Crystal & Space group & Case & expt. & Method & Remark & Total magnetic moment per atom [Bohr magnetons per atom] \\
\hline
lithium cerium antimonide Li$_3$CeSb$_2$ & P$\bar{3}$m1 & (10$\bar{1}$0) face, thickness t = 3.9 Å & - & DFT-PBEsol & - & 0.17 \\
CsCaMnCl6 & C2 & (100) surface, 13.8 Å film & - & DFT-HSE06 & - & 0.44 \\
V-Sn compound VSn$_2$ & P6$_2$22 & (0001) face, thickness t = 7.3 Å & - & DFT-r2SCAN & - & 0.95 \\
CoGe & R-3m & - & - & DFT-HSE06 & - & 0.50 \\
chromium arsenide CrAs$_2$ & Cmc2$_1$ & (100) face, thickness t = 9.1 Å & - & DFT-HSE06 & - & 0.94 \\
barium chromium sulfide BaCrS$_3$ & P6$_3$/mmc & - & - & DFT-PBEsol & - & 0.36 \\
Cu3NiV4O14 & P1 & - & - & DFT-PBEsol & doubtful: the cell isn't fully relaxed & 0.14 \\
Fe-Al compound Fe$_3$Al$_4$ & I4/mmm & (100) face, thickness t = 4.5 Å & - & DFT-HSE06 & doubtful: the cells may be in different spin or electronic states, so their differences needn't come from the stated change & 1.15 \\
Ni3Sn-type Ni$_3$In & - & - & - & AM05 & - & 0.11 \\
FeRu3Ga2 & Amm2 & - & - & DFT-HSE06 & - & 0.72 \\
Tb-Al compound TbAl$_2$ & I4$_1$/amd & - & TbAl2 (Fd-3m): saturation moment per atom = 2.87 μB & DFT-PBEsol & - & 2.06 \\
Fe-Co-Ni compound FeCo$_2$Ni$_2$ & P$\bar{1}$ & - & - & SOGGA & - & 1.40 \\